Computed values

According to HSE, the (110) surface of NbMo (Fd-3m) (9.0 Å film) has a WF of 4.5 eV. According to r²SCAN, a (100)-oriented surface of Hf₆FeNi (I4/mmm) (11.2 Å thick film) has a WF of 3.9 eV. According to HSE06+D3(BJ), an isolated sheet of Zr₂TiSnTe₈ (P2/m) (1L nanosheet) has a WF of 5.3 eV. According to LDA, a (101)-oriented surface of Co₅Si (P4/mmm) (9.9 Å thick film) has a WF of 4.6 eV. According to GGA-PBEsol, a (110)-oriented surface of Cr₄Al (I4/m) (9.0 Å thick film) has a WF of 3.9 eV. At the mBEEF level, a (100)-oriented surface of KAgF₅ (C2/m) (4.2 Å thick film) shows a WF of 9.1 eV. At the r2SCAN+SOC level, the (10-10) surface of Y2ZrN3 (P-3m1) (8.7 Å film) shows a WF of 3.4 eV. At the TM level, a (101)-oriented surface of W₃RuIr₂ (P4/mmm) (8.0 Å thick film) shows a WF of 4.7 eV. At the WC level, a (11-20) film of AlB2 (about 8 Å thick) shows a WF of 4.9 eV. According to HSE, a (110)-oriented film of NbRh₂Al (≈8 Å thick, Al → Ga substitution at the outermost Al sites) has a WF of 4.5 eV. According to GGA-PBEsol, the (001) surface of V2Ni3 (Cmcm) (8.2 Å film) has a WF of 4.9 eV. At the HISS level, a (101̄0)-oriented film of Hf₃RhCo₂Al₃ (thickness ≈ 12 Å, indices referred to the ordered cell, Ti substituted for the outermost Hf) shows a WF of 3.9 eV.